1. CuNi7 (#225): EAM (force field) (remark: without LO-TO splitting) highest zone-center phonon frequency 320 cm-1
2. NiAuP (#129): PET-OMat-S (machine-learned potential) (remark: doubtful: the cell is unstable against strain in DFT) elastic constant C11 135.9 GPa, elastic constant C12 90.17 GPa, elastic constant C13 99.03 GPa, elastic constant C33 178.7 GPa, elastic constant C44 -52.56 GPa
3. CuYSi (#189): LDA (VWN) density of states within about 0.2 eV of the Fermi level 0.160 states/eV per atom
4. AlGaNAs (#17), biaxially strained by -2% in the (010) plane: N12-SX calculated band gap 0.00 eV
5. Ir2Te (#194): r2SCAN calculated band gap 0.00 eV
6. SnZrS2Te2 (#156): rVV10 bulk modulus 32 GPa
7. gamma-CuTi: EAM (force field) lowest optical phonon at the zone centre (negative if imaginary) 166.8 cm⁻¹
8. AgAuPtY (#119), ε_[001] = +1%, uniaxial: r2SCAN volume 18.8 Å³/atom
9. Ge4S5O3 (#1): HSE06 volume 21.4 Å³/atom
10. Pb2Zn3CdO8 (#166): r2SCAN formation energy -1.23 eV/atom
11. NbTaMo4 (Cmmm): PBEsol calculated band gap 0.00 eV
12. Al2In3Sc3N8 (#10), ε_[010] = -2%, uniaxial: PBEsol volume 10.9 Å³/atom